amorphous InGaZnO4 of low density (4.75 g/cm³), Ga atom (bonded to 5 O; 3.46 Å from the defect) at an O vacancy holding one H (charge -1; as H on metal; the missing O was bonded to 1 Ga and 3 Zn; nearest metals Ga at 1.7 Å, Zn at 1.8 Å, Zn at 2.1 Å, Ga at 3.7 Å and In at 3.7 Å) / r2SCAN (remark: not checked against measurements; a learned potential made the glass; it may ionize in a larger cell; metals trap two of the electrons, and in HSE06 such forms are almost never as stable as charge +1; without the cell's charged background, about 0.2 eV higher per unit of positive charge; with the core hole its sign may differ) / initial-state Ga 1s binding-energy shift (relative to its element's mean in the defect-free film): -0.36 eV / initial-state Ga 1s binding-energy shift (relative to the same atom without the defect): 0.11 eV